LaTlSe₂ (#166) was studied in r²SCAN+rVV10, where its electron density of states mass equals 3.2 m_e, its effective density of conduction states at 300 K equals 1.4e+20 per cm³, its distance to the next conduction band equals 0.27 eV, its hole mass equals 0.37 m_e, its hole density of states mass equals 0.37 m_e and its effective density of valence states at 300 K equals 5.7e+18 per cm³.
Within r²SCAN, anatase-type ZrO2 (I41/amd) is found to have an electron density of states mass of 0.82 m_e, an effective density of conduction states at 300 K of 1.8e+19 per cm³, a distance to the next conduction band of 0.85 eV, a hole mass of 2.2 m_e, a hole density of states mass of 6.6 m_e and an effective density of valence states at 300 K of 4.3e+20 per cm³.
Within r²SCAN+rVV10, ThPdTe₂ (#156) is found to have an electron density of states mass of 3.4 m_e, an effective density of conduction states at 300 K of 1.6e+20 per cm³, a distance to the next conduction band of 0.77 eV, a hole mass of 0.90 m_e, a hole density of states mass of 1.2 m_e and an effective density of valence states at 300 K of 3.5e+19 per cm³.
Within r²SCAN+rVV10, Sr2Ca2Bi2S (I4/mmm) is found to have an electron density of states mass of 0.35 m_e, an effective density of conduction states at 300 K of 5.1e+18 per cm³, a distance to the next conduction band of 0.21 eV, a hole mass of 0.43 m_e, a hole density of states mass of 0.75 m_e and an effective density of valence states at 300 K of 1.6e+19 per cm³.
Within r²SCAN+rVV10, ScCeRbSe₅ (#63) is found to have an electron density of states mass of 23 m_e, an effective density of conduction states at 300 K of 2.7e+21 per cm³, a distance to the next conduction band of 0.00 eV, a hole mass of 0.79 m_e, a hole density of states mass of 1.1 m_e and an effective density of valence states at 300 K of 3.1e+19 per cm³.
C₃H₆N₁₄O₂ (#2) was studied in r²SCAN+rVV10, where its electron density of states mass equals 10 m_e, its effective density of conduction states at 300 K equals 8.2e+20 per cm³, its distance to the next conduction band equals 0.00 eV, its hole mass equals 8.0 m_e, its hole density of states mass equals 7.9 m_e and its effective density of valence states at 300 K equals 5.6e+20 per cm³.
U₃NaO₅S₃ (#189) was studied in r²SCAN, where its electron density of states mass equals 3.3 m_e, its effective density of conduction states at 300 K equals 1.5e+20 per cm³, its distance to the next conduction band of its spin equals 0.04 eV, its hole mass equals 11 m_e, its hole density of states mass equals 9.6 m_e and its effective density of valence states at 300 K equals 7.5e+20 per cm³.
Within r²SCAN, SnBaLi₂S₄ (#121) is found to have an electron density of states mass of 0.61 m_e, an effective density of conduction states at 300 K of 1.2e+19 per cm³, a distance to the next conduction band of 1.57 eV, a hole mass of 1.1 m_e, a hole density of states mass of 1.1 m_e and an effective density of valence states at 300 K of 2.8e+19 per cm³.
BaGe₂O₂N₂ (#60) was studied in r²SCAN, where its electron density of states mass equals 0.99 m_e, its effective density of conduction states at 300 K equals 2.5e+19 per cm³, its distance to the next conduction band equals 0.00 eV, its hole mass equals 2.0 m_e, its hole density of states mass equals 2.6 m_e and its effective density of valence states at 300 K equals 1e+20 per cm³.
Within r²SCAN+rVV10, C₁₁H₁₁BrO₂S (#9) is found to have an electron density of states mass of 6.5 m_e, an effective density of conduction states at 300 K of 4.2e+20 per cm³, a distance to the next conduction band of 0.00 eV, a hole mass of 6.4 m_e, a hole density of states mass of 8.5 m_e and an effective density of valence states at 300 K of 6.2e+20 per cm³.
Within r²SCAN+rVV10, Ba₃SiI₂ (#70) is found to have an electron density of states mass of 0.95 m_e, an effective density of conduction states at 300 K of 2.3e+19 per cm³, a distance to the next conduction band of 0.00 eV, a hole mass of 6.8 m_e, a hole density of states mass of 4.8 m_e and an effective density of valence states at 300 K of 2.6e+20 per cm³.
Within r²SCAN, Ru₄CuSr₁₀O₂₀ (#87) is found to have an electron density of states mass of 5.3 m_e, an effective density of conduction states at 300 K of 3e+20 per cm³, a distance to the next conduction band of its spin of 0.09 eV, a distance to the conduction bottom of the other spin of 0.03 eV, a hole mass of 8.3 m_e and a hole density of states mass of 9.5 m_e.